Computed values

Si(100)-(2×1):H with one H per dimer atom versus amorphous SiO2 with 4.1 OH nm⁻², initial uptake of bis(ethylbenzene)molybdenum with no inhibitor, precursor at 10 Pa by transition-state theory on rev-vdW-DF2//r2SCAN+rVV10 (no better than guessing on published processes) (remark: this method missed its lab check on sticking probabilities; first steps on ideal surfaces, not a film's selectivity; one patch of a glass that a learned potential made; the limits are for a further step that takes 1 s or no time; the slab has a lower form; this approach missed its lab check on selectivity; uptake on H-terminated Si is rough; uptake on SiO2 is rough) => lower-bound log10 uptake selectivity (rate on H-terminated Si over rate on SiO2) at 150 °C -15.1, lower-bound log10 uptake selectivity (rate on H-terminated Si over rate on SiO2) at 250 °C -12.2, lower-bound log10 uptake selectivity (rate on H-terminated Si over rate on SiO2) at 350 °C -10.2, upper bound on log10 of the ratio of the uptake rate on H-terminated Si to that on SiO2 at 150 °C -5.6, upper bound on log10 of the ratio of the uptake rate on H-terminated Si to that on SiO2 at 250 °C -1.8, upper bound on log10 of the ratio of the uptake rate on H-terminated Si to that on SiO2 at 350 °C 0.7